DFT results

spinel zinc cobaltite, calculated at 600 K by r2SCAN+U → median free path of the heat carriers 80 nm, thermal-conductivity-weighted median phonon group velocity 3.8 km/s, median relaxation time τ of the heat carriers 17 ps
monoclinic SnMn2S6 in #12, calculated at 600 K by r2SCAN+rVV10 → median free path of the heat carriers 30 nm, thermal-conductivity-weighted median phonon group velocity 3.1 km/s, median relaxation time τ of the heat carriers 8.0 ps
CaMg2P2 in P-3m1, at 300 K by DFT-r2SCAN → median free path of the heat carriers 29 nm, thermal-conductivity-weighted median phonon group velocity 3.9 km/s, median relaxation time τ of the heat carriers 7.0 ps
GaNbO4 in Pnc2, at 600 K by DFT-r2SCAN → median free path of the heat carriers 6.7 nm, thermal-conductivity-weighted median phonon group velocity 3.3 km/s, median relaxation time τ of the heat carriers 1.8 ps